Calculated properties

Compound, Symmetry, System, Functional, Remark, Result, expt.
calcite-type FeBO₃, -, +2% strain applied along the [0001] axis, LDA, -, highest spin magnetic moment among all atomic sites 4.015 Bohr magnetons, "unstrained FeBO3 (R-3c): ordered moment = 4.7 μB (for Fe, 77 K)"
ZnSbAs, P3m1, -, r²SCAN, -, D(E) averaged from about 0.2 eV below to about 0.2 eV above E_F 0.364 states/eV per atom; mean Fermi velocity ⟨v_F⟩ 9.418 10⁵ m/s, -
TaNbCo₃Cu intermetallic, "R3m, #160", -, PBEsol, -, computed energy gap 0.0 eV, -
titanium chromium boride (TiCrB₄), "P6/mmm, #191", -, HSEsol, -, D(E) averaged from about 0.4 eV below to about 0.4 eV above E_F 0.252 states/eV per atom, -
zirconium tin sulfide (ZrSn₂S₆), "P3̄m1, #164", -, SG4, -, computed min. direct gap 1.534 eV, -
Y4Te3S4, C2/m, -, PBEsol, -, average volume per atom 27 A^3/atom, -
manganese platinum cobalt germanide (MnPtCoGe), "F4̄3m, #216", -, MACE-MPA-0 (machine-learned potential), without LO-TO splitting, top zone-centre optical mode 212 cm⁻¹, -
MgCuZn2O4, I-42m, -, MACE-MPA-0 (machine-learned potential), -, average volume per atom 12 A^3/atom, -
strontium tin hydride (Sr₂SnH₈), "C2/m, #12", -, DD-r2SCANH, -, absorption edge at α = 10 μm⁻¹ 5.234 eV; reflectance R at λ = 589 nm 8.872 %; optical constant n at 589 nm 1.848; absorption index k at 589 nm 0.000; optical constant n at 193 nm 2.361; absorption index k at 193 nm 0.703, -
Ca2WSeO8, P2/c, -, HSE06, -, minimum distance from O to its nearest neighbors 1.646 Å; distance from O to its farthest first-shell neighbor 1.786 Å, -
C₄Cl₄S₃, "P1̄, #2", biaxially strained by +1.5% in the (001) plane, r2SCAN+rVV10, -, strain energy 0.687 meV per atom; average in-plane stress (tensile positive) 0.344 GPa, -
spinel Cr₂CuTe₄, -, uudd state, HSE06, -, highest spin magnetic moment among all atomic sites 3.155 Bohr magnetons, "Cr2CuTe4 (spinel, Fd-3m): ordered moment = 3.1118 μB (for Cr, 4.2 K, B site)"
ordered Hg₀.₇₅Zn₀.₂₅S, "Amm2, #38", with the lattice vectors of Hg₃ZnSe₄, PBEsol, -, "Poisson's ratio (Hill) 0.241; polycrystalline longitudinal elastic wave velocity v_l 3.063 km s⁻¹; speed of sound (shear waves, polycrystal) 1.789 km s⁻¹; Debye temperature from elastic constants 196.3 K", -
Mn₂Pd₃Ni intermetallic, "C2/m, #12", -, PBEsol, -, D(E) averaged from about 0.2 eV below to about 0.2 eV above E_F 0.726 states/eV per atom; spin polarisation of the electronic states near the Fermi level -15.46 %; highest spin magnetic moment among all atomic sites 3.727 Bohr magnetons, -
molybdenum sulfide (MoS₂), "Pa3̄, #205", pressure: 2 GPa, r²SCAN, doubtful, spin polarisation of the electronic states near the Fermi level -8.69 %, -
Sn₂Zn₂SiO₈, "C2/m, #12", -, r²SCAN, -, mass per unit volume 5.528 g/cm^3; mean nearest-neighbour (NN) spacing 1.901 Å; a-axis lattice constant 11.10 Å; b 3.073 Å; c 10.21 Å; conventional-cell β 115.4 degrees, -
MgHg3SSe3, P3m1, -, PBEsol, -, "c44 11.64 GPa; Poisson's ratio (Hill) 0.376; polycrystalline longitudinal elastic wave velocity v_l 3.218 km s⁻¹; speed of sound (shear waves, polycrystal) 1.434 km s⁻¹; Debye temperature from elastic constants 159.8 K", -
InGa2AuP4, P-42m, -, GFN1-xTB (tight binding), -, incompressibility 73 GPa, -
PtCoNi2Si8, R-3m, at 6 GPa, r2SCAN+SOC, -, D(E) averaged from about 0.4 eV below to about 0.4 eV above E_F 0.172 states/eV per atom, -
niobium aluminum tin carbide (Nb₆AlSnC₂), "Fm3̄m, #225", -, PBEsol, -, incompressibility 201 GPa, -
SrCaZr2O6, P4/mmm, -, PBEsol, -, absorption edge at α = 10 μm⁻¹ 4.285 eV; reflectance R at λ = 589 nm 14.98 %; optical constant n at 589 nm 2.263; absorption index k at 589 nm 0.000; optical constant n at 193 nm 1.944; absorption index k at 193 nm 1.694, -
barium ruthenium oxide (BaRuO₄), "I4₁/a, #88", -, HSE06, not the ground state; doubtful: it includes the strain energy of another functional's geometry, E_form -1.7 eV per atom, -
lithium copper iodide (Li₃CuI₄), "Amm2, #38", -, HSE06, -, E_form -1.2 eV per atom, -
Mo5Ag3, Cmm2, -, EAM (force field), without LO-TO splitting, top zone-centre optical mode 277 cm⁻¹, -
C2N4O4Te3, C2/c, +1% uniaxial strain along [100], rVV10, -, strain energy 0.178 meV per atom; uniaxial stress (tension positive) 0.307 GPa, -
calcium aluminum zirconium oxide (CaAl₂ZrO₆), "R3, #146", -, MACE-MPA-0+D3(BJ) (machine-learned potential), -, E_form -3.3 eV per atom, -
Sc₂HfZr₃Al₆ intermetallic, "C2, #5", "Imm2 chemical order, 33% hetero-pairs", N12, -, D(E) averaged from about 0.4 eV below to about 0.4 eV above E_F 0.782 states/eV per atom, -
Zr2Ti2CN3, R3m, -, PBEsol, -, D(E) averaged from about 0.2 eV below to about 0.2 eV above E_F 0.341 states/eV per atom, -
Co₂NiSn intermetallic, "P4/mmm, #123", with the lattice vectors of Pd₂NiSn, WC, -, D(E) averaged from about 0.2 eV below to about 0.2 eV above E_F 1.697 states/eV per atom; mean Fermi velocity ⟨v_F⟩ 1.338 10⁵ m/s; spin polarisation of the electronic states near the Fermi level -76.98 %; highest spin magnetic moment among all atomic sites 1.187 Bohr magnetons, -
MoPd₂ intermetallic, "I4/mmm, #139", -, PBEsol, -, mass per unit volume 11.68 g/cm^3; mean nearest-neighbour (NN) spacing 2.724 Å; a-axis lattice constant 2.727 Å; c 11.80 Å; mean bond length between the Mo site and its 12 nearest neighbours 2.725 Å, -
barium calcium magnesium arsenide (BaCaMg₄As₄), "Cmme, #67", -, PBEsol, doubtful: the gap is so narrow that the bands may be inverted, CBM effective mass 0.25 mₑ, -
C₆H₂₈N₆S₆Ge₂, "P1̄, #2", -, LDA, doubtful: the cell isn't fully relaxed, CBM effective mass 1.97 mₑ, -